Calculated properties

According to r2SCAN, an Bi atom inserted into amorphous Ni50Zr50 (largest interstitial voids as initial sites, relaxed, arithmetic mean over sites) (remark: a learned potential made the glass) has a Bader charge of Bi at rest of -0.88 e, a Bader volume of Bi at its equilibrium site of 26.5 Å³, an atomic magnetic moment of Bi at a local energy minimum of 0 Bohr magnetons and a nearest-neighbor distance of Bi in the relaxed structure of 2.62 angstrom.